Compound, Space group, System, Method, Remark, "Initial-state S 2p BE shift vs. pristine bulk (one atom at 2.5 Å from the defect center, lower-valued of 2 distinct environments there) [eV]", "Sulfur 2p initial-state chemical shift in binding energy, referenced to the perfect lattice and averaged over the 2 atoms in the higher-valued of 2 distinct sets lying 2.5 Å from the centre of the defect [eV]", "Mo 3d ΔBE (initial state, defective minus perfect crystal, 2-atom average at 2.5 Å from the defect center) [eV]", "S 2p ΔBE (initial state, defective minus perfect crystal, 2-atom average at 3.3 Å from the defect center) [eV]", "S 2p ΔBE (initial state, defective minus perfect crystal, 2-atom average at 3.4 Å from the defect center) [eV]", "Mo 3d ΔBE (initial state, defective minus perfect crystal, 2-atom average at 3.4 Å from the defect center) [eV]"
2H-MoS2, P63/mmc, "Ti on Mo's site next to a vacancy of S, 2H polytype, at the measured lattice, charge -2", r²SCAN, "such values missed their lab check, which had only other elements", -1.41, -1.27, -1.13, -0.79, -1.27, -0.90